Computed values

Calculations on a neutral Al vacancy (site 3 of 3) in Al6P5Sb (space group C2) (36-atom cell, from the pure elements) with r²SCAN yield an E_form of 5.25 eV.

Calculations on a neutral Te vacancy defect (next to 1 Cd and 3 Zn) in Cd3Zn3S4Te2 (space group Cm, no. 8) (36-atom simulation cell, with respect to the elemental phases) with SevenNet-0 (machine-learned potential) yield an E_form of 1.82 eV.

Calculations on a neutral Si-on-Ni antisite in V2CoNiSi2 (space group R-3m) (24-atom cell, from the pure elements) with MACE-MPA-0 (machine-learned potential) (remark: doubtful: it relaxed to a cell whose proportions differ from the given one's by over 8%) yield an E_form of -0.48 eV.

Calculations on a neutral Sc-on-Zn antisite in ScPtZn (space group Cmcm) (36-atom cell, from the pure elements) with r2SCAN+D3(BJ)-ATM yield an E_form of 0.11 eV.

Calculations on a neutral O interstitial defect in La6PtSe5 (space group C2/m, no. 12) (36-atom simulation cell, with respect to the elemental phases) with MACE-MPA-0 (machine-learned potential) yield an E_form of -4.22 eV.

With HSE, we obtain for a neutral native Tl interstitial in Tl3SCl (space group C2/m, no. 12) (30-atom simulation cell, with respect to the elemental phases) (remark: doubtful: it includes the strain energy of another functional's geometry) an E_form of 1.26 eV.

Calculations on a neutral W-on-Ta antisite (site 1 of 2) in Ta2WMoS8 (space group P3m1, no. 156) (48-atom simulation cell, with respect to the elemental phases) with r2SCAN+D3(BJ) yield an E_form of 0.77 eV.

Calculations on a neutral Ce vacancy defect in BaCeN2 (space group P63/mmc, no. 194) (32-atom simulation cell, with respect to the elemental phases) with MACE-MPA-0 (machine-learned potential) yield an E_form of 8.28 eV.

With GGA-PBEsol, we obtain for a neutral Zn vacancy defect (14-fold site) in Ru4Zn2SnGe (space group P4/mmm, no. 123) (32-atom simulation cell, with respect to the elemental phases) an E_form of 2.02 eV.

Calculations on a neutral Te vacancy defect (site 2 of 4) in Cd6SSeTe4 (space group Cm, no. 8) (24-atom simulation cell, with respect to the elemental phases) with PET-MAD-S 1.6+D3(BJ) (machine-learned potential) yield an E_form of 2.92 eV.

Calculations on a neutral O interstitial defect in Ca2Au3Ga4Al (space group P-4m2, no. 115) (30-atom simulation cell, with respect to the elemental phases) with r²SCAN yield an E_form of -3.31 eV.

Calculations on a neutral Sc-on-Ga antisite in ScAgGa (space group P31m, no. 157) (27-atom simulation cell, with respect to the elemental phases) with PET-MAD-S 1.6 (machine-learned potential) yield an E_form of 0.35 eV.